Rh in Fm-3m, free-standing 3.08 nm thick (111) film, 14 atomic layers, with 8 H atoms/nm² adsorbed in an ordered layer on the top face by r2SCAN (remark: magnetic here, unlike the bulk, perhaps spuriously; functionals differ widely on its moments) → density of states at the Fermi level (per atom of the conductor) 1.31 states/(eV atom)
cubic Mo (molybdenum) in #229, Ni randomly substituted for Mo, defect-to-lattice-site ratio 3.0:100 by r2SCAN on PBEsol geometries → density of states at the Fermi level 0.59 states/(eV atom)
amorphous-phase Ru₇₂Al₁₈O₁₀, formed by rapid cooling of the melt by LDA on PBEsol geometries (remark: its elements have begun to separate, so it may depend on the cell's size; a learned potential made the glass) → density of states at the Fermi level 0.82 states/(eV atom)
orthorhombic IrSi (iridium monosilicide) in #62, free-standing wire, 1.33 nm across and running along [010],, Ir₁₆Si₁₆ per period, 32 atoms in total by RPBE on rescaled r2SCAN geometries → density of states at the Fermi level 0.565 states/(eV atom)